First-principles data

Formula, Case, Theory, Remark, Result
otherwise H-saturated Si(001)(2×1), "reaction Si3H8(g) → SiH(SiH3)2* + H* (dissociative adsorption) at neighbouring atoms of two dimers in one row (bare Si and bare Si), slab model with a 2.36 nm² lateral cell", transition-state theory on HSE06-D3(BJ)//r2SCAN+rVV10, r2SCAN+rVV10 missed its lab check on barriers; the saddle may be that of another motion, "log10 of the rate of crossing the barrier in s⁻¹ (from the gas at 1 Torr, per free site, 600 °C) 4.1; log10 of the rate of crossing the barrier in s⁻¹ (from the gas at 1 Torr, per free site, 800 °C) 3.6; log10 of the rate of crossing the barrier in s⁻¹ (from the gas at 1 Torr, per free site, 1000 °C) 3.2; log10 of the rate constant of crossing the barrier in s⁻¹ (from the adsorbed state, 400 °C) 11.9; log10 of the rate constant of crossing the barrier in s⁻¹ (from the adsorbed state, 600 °C) 12.0; log10 of the rate constant of crossing the barrier in s⁻¹ (from the adsorbed state, 800 °C) 12.1"
α-cristobalite SiO2(101) with 4.9 single silanols per nm², "etch step (*O)3SiF + H2O(g) → (*O)2SiF(OH) + *OH (H2O breaking the Si-O back bond), 1.63 nm² cell", transition-state theory on r2SCAN+rVV10, this method missed its lab check on barriers; a higher saddle may lie on the way, "log10 of the rate of crossing the barrier in s⁻¹ (from the gas at 1 Torr, per free site, 250 °C) -7.3; log10 of the rate of crossing the barrier in s⁻¹ (from the gas at 1 Torr, per free site, 600 °C) -3.4; log10 of the rate constant of crossing the barrier in s⁻¹ (from the adsorbed state, 25 °C) -14.5; log10 of the rate constant of crossing the barrier in s⁻¹ (from the adsorbed state, 250 °C) -3.0; log10 of the rate constant of crossing the barrier in s⁻¹ (from the adsorbed state, 600 °C) 3.1"